{"formula": "VPdAu", "sg": "No. 15", "xc": "DFT (r2SCAN)", "closest Pd–Au contact distance [angstrom]": 2.74, "closest V–Au contact distance [angstrom]": 2.74}
{"formula": "Ba2SrReO6", "sg": "No. 148", "xc": "DFT (r2SCAN)", "closest Re–O contact distance [angstrom]": 1.92, "closest Sr–O contact distance [angstrom]": 2.42, "closest Ba–O contact distance [angstrom]": 2.72}
{"formula": "CsCo2PaO6", "sg": "Cmcm", "xc": "r2SCAN+U", "closest Co–O contact distance [angstrom]": 1.77, "closest Pa–O contact distance [angstrom]": 2.17, "closest Cs–O contact distance [angstrom]": 2.93}
{"formula": "InSn2Bi", "sg": "No. 123", "xc": "r2SCAN+rVV10", "closest In–Bi contact distance [angstrom]": 3.40, "NN Sn–Sn separation [angstrom]": 3.40}
{"formula": "Mn2Ir5SnB2", "sg": "No. 127", "xc": "DFT (r2SCAN)", "closest Ir–B contact distance [angstrom]": 2.15, "closest Ir–Sn contact distance [angstrom]": 2.68, "closest Mn–B contact distance [angstrom]": 2.72}
{"formula": "BaCu3F9", "sg": "Amm2", "xc": "DFT (r2SCAN)", "closest Cu–F contact distance [angstrom]": 1.88, "closest Ba–F contact distance [angstrom]": 2.69}
{"formula": "TaCoNiPt", "sg": "No. 47", "xc": "DFT (r2SCAN)", "closest Ni–Pt contact distance [angstrom]": 2.61, "closest Ta–Co contact distance [angstrom]": 2.61}
{"formula": "Hf6ZrAl", "sg": "No. 38", "xc": "DFT (r2SCAN)", "closest Hf–Al contact distance [angstrom]": 3.05, "NN Hf–Hf separation [angstrom]": 3.08, "closest Hf–Zr contact distance [angstrom]": 3.10}